## rhombohedral Mg2ScNbO6 in R3, rhombohedral
r2SCAN results
calculated electronic band gap: 4.28 eV

## triclinic PmTaBr8 in P-1, triclinic
r²SCAN+rVV10 results
remark: 4f moments left out
net magnetization: 0.00 μ_B/atom

## orthorhombic HfFe in Cmcm, orthorhombic
r²SCAN with spin-orbit coupling, self-consistent results
MCA constant K from self-consistent r2SCAN calculations: 1.44 MJ/m³
magnetocrystalline anisotropy energy per magnetic site in r2SCAN with self-consistent spin-orbit coupling: 0.301 meV

## monoclinic K2CuMn2(SH)S3 in Cm, monoclinic
r2SCAN results
maximal altermagnetic spin-splitting energy: 0.24 eV
average altermagnetic spin splitting: 0.066 eV
energy by which the lowest altermagnetic ordering is favored over its best non-AM competitor: 1.1 meV per magnetic atom

## monoclinic Ni2Pd7Te in C2/m, monoclinic
r2SCAN results
cell volume per atom: 14.9 A^3/atom

## monoclinic ScRh3O6 in Pc, monoclinic
r2SCAN results
formation energy per atom: -1.59 eV atom⁻¹

## Pd2AuGaO5 in P2/m
r2SCAN results
cell volume per atom: 13.0 A^3/atom

## Cu4PdAl5O10 in R-3m
r2SCAN results
formation energy per atom: -2.27 eV atom⁻¹

## cubic MgMn3O4 in P-43m, cubic
HSE06 results
calculated min. direct gap: 2.32 eV
ρ: 4.10 g/cm³
decomposition energy (negative if stable): 38 meV atom⁻¹

## triclinic GeSe3 in P-1, triclinic
r²SCAN+rVV10 results
net magnetization: 0.00 μ_B/atom

## rhombohedral InTaF6(01-12) in R-3, rhombohedral
r2SCAN results
IP: 7.33 eV

## rhombohedral Mg9Nb7O24 in R3, rhombohedral
r2SCAN results
G-modulus: 82 GPa
modulus of elasticity in tension: 213 GPa

## rhombohedral InMoF6 in R-3, rhombohedral
r2SCAN results
formation energy per atom: -2.71 eV atom⁻¹

## monoclinic CoHf2O5 in Cc, monoclinic
r²SCAN+U results
cell volume per atom: 12.3 A^3/atom

## monoclinic PtZrIrS5 in C2/m, monoclinic
r²SCAN+rVV10 results
formation energy per atom: -0.92 eV atom⁻¹

## tetragonal BaPb2MgCd4O8(110) in I4/mmm, tetragonal
r2SCAN results
surface energy γ: 0.25 J/m²

## monoclinic Co2Pd7Te6 in C2, monoclinic, double counting: fixed, bands: r2scan, kelvin: 600
r²SCAN+DMFT at 600 K with a fixed double counting, paramagnetic results
DMFT-calculated electronic gap of the paramagnet: 0.0 eV
largest long-lived local moment along one axis in paramagnetic DMFT: 0.67 Bohr magnetons
largest DMFT instantaneous on-site magnetic moment (z component): 1.55 Bohr magnetons

## ZnSn2Sb2 in C2
r²SCAN+rVV10 results
ρ: 5.71 g/cm³
decomposition energy (negative if stable): 3 meV atom⁻¹
cohesive energy: 2.90 eV atom⁻¹
D(E_F): 0.00 per eV per atom

## monoclinic Cu2SiS3
r2SCAN results
G-modulus: 39 GPa
modulus of elasticity in tension: 103 GPa

## monoclinic SrB2O3(OH)2 in P21, monoclinic
optB86b-vdW results
ρ: 3.62 g/cm³
decomposition energy (negative if stable): 47 meV atom⁻¹

## Li2Ni2(SO4)3 in C2/c
r²SCAN+U results
cell volume per atom: 12.0 A^3/atom

## orthorhombic CeCoInCl6 in Pnn2, orthorhombic
r²SCAN+U results
ρ: 3.41 g/cm³

## tetragonal Ti8Co2ZnC8 in I4/mmm, tetragonal
r2SCAN results
calculated electronic band gap: 0.00 eV

## tetragonal Mg2ZrO3 in P-4m2, tetragonal
r2SCAN results
cell volume per atom: 10.7 A^3/atom